Simulation summary

TiRuNiSi3 (space group R3m, no. 160) | GGA-PBEsol | density of states within about 0.2 eV of the Fermi level: 0.447 states/eV per atom
Pt3Se4Te2 (space group Cm, no. 8), at a pressure of 1.5 GPa | rMS-RPBEl | density of states within about 0.2 eV of the Fermi level: 0.310 states/eV per atom
NiAu5Ga2Bi2 (space group P3m1, no. 156) | LDA | density of states within about 0.2 eV of the Fermi level: 0.401 states/eV per atom
ScTaCoSi2 (space group C2/m, no. 12), biaxial ε_∥ = +1%, (010) plane | MS-B86bl | density of states within about 0.2 eV of the Fermi level: 0.645 states/eV per atom
ZrPtGe2 (space group P4/nmm, no. 129) | LDA | density of states within about 0.2 eV of the Fermi level: 0.466 states/eV per atom
Cr2Pd3Pt5 (space group Pm, no. 6), moments aligned ferromagnetically | LDA | density of states within about 0.2 eV of the Fermi level: 1.485 states/eV per atom | spin polarisation near the Fermi level: 20.04 % | largest spin moment on one atom: 2.104 μB
Nb7Ge (space group I4/mmm, no. 139), -1.5% [110] uniaxial strain | GGA-PBEsol | density of states within about 0.2 eV of the Fermi level: 1.102 states/eV per atom | energy relative to the unstrained cell: 1.513 meV/atom | uniaxial stress, positive in tension: -1.685 GPa
Mo2MnS2Se4 (space group P3m1) | rVV10 (remark: not the ground state; doubtful) | density of states within about 0.2 eV of the Fermi level: 0.349 states/eV per atom | spin polarisation near the Fermi level: 39.38 % | largest spin moment on one atom: 1.567 μB
MnCu3 (space group Pm-3m) | r²SCAN (remark: not the ground state) | density of states within about 0.2 eV of the Fermi level: 0.449 states/eV per atom | mean Fermi velocity: 6.348 10⁵ m/s | spin polarisation near the Fermi level: -30.58 % | shear modulus (Hill average): 45.79 GPa | Young's modulus (Hill average): 123.0 GPa | elastic constant C11: 157.3 GPa
Ta2Au2C (space group R-3m, no. 166) | HSE | density of states within about 0.2 eV of the Fermi level: 0.312 states/eV per atom | shear modulus (Hill average): 61.29 GPa | Young's modulus (Hill average): 166.9 GPa | elastic constant C11: 269.3 GPa | elastic constant C12: 162.7 GPa | elastic constant C13: 161.3 GPa
Fe6InSb (space group P4/mmm), +3.6% biaxial strain in the (001) plane, other dimensions held | LDA | density of states within about 0.2 eV of the Fermi level: 1.056 states/eV per atom | spin polarisation near the Fermi level: -51.96 % | largest spin moment on one atom: 2.390 μB | magnetocrystalline anisotropy (positive for an easy axis): -0.056 meV/atom | magnetocrystalline anisotropy per volume (positive for an easy axis): -0.660 MJ/m³ | orbital moment of the most magnetic element: 0.069 μB
Zr2PtNiSi4 (space group Pm, no. 6) | AM05 | density of states within about 0.2 eV of the Fermi level: 0.550 states/eV per atom
Ca3AlNSb2 (space group Immm, no. 71) | MS1 | density of states within about 0.2 eV of the Fermi level: 0.123 states/eV per atom
Hf2NbIn (space group Cmcm) | LDA | density of states within about 0.2 eV of the Fermi level: 0.923 states/eV per atom
Hf2TaS2Se4 (space group P3m1, no. 156), -0.8% [0001] uniaxial strain | r2SCAN+rVV10 | density of states within about 0.2 eV of the Fermi level: 0.290 states/eV per atom | energy relative to the unstrained cell: 0.244 meV/atom | uniaxial stress, positive in tension: -0.329 GPa
PdIn2F5 (space group P4/mmm, no. 123), biaxial ε_∥ = -1%, (001) plane | LDA | density of states within about 0.2 eV of the Fermi level: 0.068 states/eV per atom
ZrAgF6 (space group Fm-3m) | MVS | density of states within about 0.2 eV of the Fermi level: 0.747 states/eV per atom
Sc4CoCu3 (space group P4/mmm, no. 123), -3.6% biaxial strain in (001), no Poisson relaxation | LDA | density of states within about 0.2 eV of the Fermi level: 0.762 states/eV per atom | mean in-plane stress, positive in tension: -10.55 GPa
Pt7Al (space group Fm-3m, no. 225), +2% [111] uniaxial strain | GGA-PBEsol (remark: doubtful: the average over energy may be far from the value at the Fermi level itself, and can even change the other way) | density of states within about 0.2 eV of the Fermi level: 1.071 states/eV per atom
CaAg2PbSSe3 (space group P1), at 2 GPa | r2SCAN-L | density of states within about 0.2 eV of the Fermi level: 0.475 states/eV per atom
Pt3In (space group I4/mmm) | r²SCAN | density of states within about 0.2 eV of the Fermi level: 0.832 states/eV per atom | mean Fermi velocity: 3.631 10⁵ m/s
Fe7Ge (space group Fm-3m, no. 225) | r²SCAN | density of states within about 0.2 eV of the Fermi level: 0.646 states/eV per atom | spin polarisation near the Fermi level: -43.84 % | largest spin moment on one atom: 2.899 μB
FeIr3 (space group Pm-3m), on the lattice of UIr3 | TM | density of states within about 0.2 eV of the Fermi level: 1.115 states/eV per atom | mean Fermi velocity: 3.200 10⁵ m/s | spin polarisation near the Fermi level: 22.00 % | largest spin moment on one atom: 3.216 μB
MnCoPd2Ni2 (space group P2/m), +1.5% uniaxial strain along [010] | GGA-PBEsol | density of states within about 0.2 eV of the Fermi level: 1.131 states/eV per atom | spin polarisation near the Fermi level: -24.54 % | largest spin moment on one atom: 3.245 μB | energy relative to the unstrained cell: 1.539 meV/atom | uniaxial stress, positive in tension: 2.471 GPa
Ca2Pt (space group R-3m), on the lattice of Ba2Pt | PBEsol+SOC | density of states within about 0.2 eV of the Fermi level: 0.455 states/eV per atom
ordered SnCd0.5Hg0.5Se2 (space group P2/m, no. 10) | GGA-PBEsol | density of states within about 0.2 eV of the Fermi level: 0.197 states/eV per atom
MnAu6Zn (space group C2/m, no. 12) | MS1 | density of states within about 0.2 eV of the Fermi level: 0.347 states/eV per atom | spin polarisation near the Fermi level: -19.17 % | largest spin moment on one atom: 4.203 μB
YOs2GeP (space group I4mm, no. 107) | vdW-DF2 | density of states within about 0.2 eV of the Fermi level: 0.360 states/eV per atom
ReGe (space group P213, no. 198) | rMS-RPBEl | density of states within about 0.2 eV of the Fermi level: 0.701 states/eV per atom
C11b niobium disilicide (space group I4/mmm, no. 139), [100]–[001] shear strain: +6.75% | HSE03 | density of states within about 0.2 eV of the Fermi level: 0.268 states/eV per atom | mean Fermi velocity: 7.821 10⁵ m/s
BiTeSe3 (space group P21/m, no. 11), at a pressure of 0.5 GPa | BEEF-vdW | density of states within about 0.2 eV of the Fermi level: 0.410 states/eV per atom
Li3AsSe4 (space group P-43m) | GGA-PBEsol | density of states within about 0.2 eV of the Fermi level: 0.272 states/eV per atom | shear modulus (Hill average): 8.77 GPa | Young's modulus (Hill average): 23.73 GPa | elastic constant C11: 35.61 GPa | elastic constant C12: 22.43 GPa | elastic constant C44: 10.63 GPa